Calculated properties

[GLLB-SC] monoclinic ScCu2InO4 (C2/m, #12), under biaxial strain of -3% in the (001) plane (remark: doubtful): hole mass (harmonic mean over directions) = 2.584 m_e
[mBJ] Hf2ZrSnO8 (I-42m): hole mass (harmonic mean over directions) = 1.892 m_e